First-principles data

Li2TiTa (Pmm2) by r2SCAN meta-GGA => calculated bandgap energy 0.00 eV
SrCdZnAs₂ (P3m1), +3% biaxial strain in the (0001) plane, other dimensions held by HSE06 hybrid DFT => calculated bandgap energy 0.62 eV
CdMnO₂ (R-3m), +2.4% biaxial strain in the (0001) plane, other dimensions held by DFT (PBE) (remark: doubtful) => N(E) within ~0.2 eV of EF 0.156 states/eV per atom, spin polarisation of the electronic states near the Fermi level 84.89 %
HfCo2 (Fd-3m) by CHGNet 0.3.0 (machine-learned potential) => GH 33.60 GPa, polycrystalline Young's modulus (Hill) 94.52 GPa, second-order elastic constant C11 215.3 GPa, second-order elastic constant C12 145.5 GPa, second-order elastic constant C44 32.74 GPa, isotropic Poisson ratio (VRH) 0.407; vs experimental value: C11 = 256 GPa
MnFeGaAs (P2₁) by DFT (PBEsol) => lattice parameter a 4.644 Å, b-axis length 4.632 Å, unit-cell edge length c 4.689 Å, density 8.416 g/cm³, average nearest-neighbor distance 2.355 Å, conventional-cell β 92.23 °
LiScF₄ (R-3m) by DFT (PBE) => second-order elastic constant C33 76.32 GPa, second-order elastic constant C44 32.11 GPa, isotropic Poisson ratio (VRH) 0.335, longitudinal wave velocity of the polycrystalline aggregate 5.572 km s⁻¹, transverse wave speed cT in a polycrystalline solid 2.775 km s⁻¹, θD from elastic constants 410.8 K
Cd2Mg2S3Te (Pmmm), at 8 GPa by r2SCAN+D4 => mean atomic volume 19.3 Å³/atom
HfSnO4 (Cmmm) by SevenNet-l3i5 (machine-learned potential) (remark: without LO-TO splitting) => highest Γ-point phonon frequency 738 cm^-1
Au₃CuSn₄ (P2/m), -3% uniaxial strain along [001], other dimensions held by DFT-LDA => N(E) within ~0.2 eV of EF 0.308 states/eV per atom, elastic strain energy 8.685 meV per atom, axial stress under uniaxial loading (tensile positive) -4.709 GPa
Ga₄TeSe₂S (P3m1) by PBE0@PBE => calculated Eg (direct) 1.641 eV
Co₂NiGe₆ (P-3m1), at 6 GPa by DFT-LDA => N(E) within ~0.2 eV of EF 0.272 states/eV per atom
Si₈C₃Ge₅ (Pm) by GFN1-xTB (tight binding) => lowest Γ-point phonon frequency excluding acoustic modes (imaginary reported as negative) -716.4 cm^-1